Calculations on an isolated sheet of I-Cu$_2$WS$_4$ (N = 2 layers) with DFT-LDA yield a hole effective mass (harmonic mean over directions) of 0.795 m_0. With revPBE, we obtain for ZrTi$_3$SO$_7$ (No. 8) a hole effective mass (harmonic mean over directions) of 2.104 m_0. With DFT (PBEsol), we obtain for Cs$_4$Pb$_4$Br$_{11}$Cl (No. 6) a hole effective mass (harmonic mean over directions) of 1.562 m_0 and a mixing enthalpy with respect to Pnma CsPbBr$_3$ and Pnma CsPbCl$_3$ of 1.988 meV per atom. Calculations on SnSiGe2O8 (C2) with DFT (PBEsol) yield a hole effective mass (harmonic mean over directions) of 3.345 m_0, a G$_{Hill}$ of 19.40 GPa, a polycrystalline Young's modulus (Hill) of 39.91 GPa, a highest zone-center phonon frequency of the computed cell of 1028 cm⁻¹ and a mixing enthalpy with respect to C2 SnSi$_3$O$_8$ and C2 SnGe$_3$O$_8$ of 4.486 meV per atom. Calculations on Pb$_4$Hf$_2$ZrSnO$_{12}$ (No. 38) with r2SCAN meta-GGA (remark: doubtful) yield a hole effective mass (harmonic mean over directions) of 0.689 m_0. With vdW-DF2, we obtain for Sc$_5$GaN$_6$ (No. 12) a hole effective mass (harmonic mean over directions) of 0.365 m_0. Calculations on LaLuAl$_2$O$_6$ (No. 121) with RPBE+D3 yield a hole effective mass (harmonic mean over directions) of 1.120 m_0. Calculations on In2SeS (P-3m1) with PBEsol+D3 yield a hole effective mass (harmonic mean over directions) of 0.160 m_0.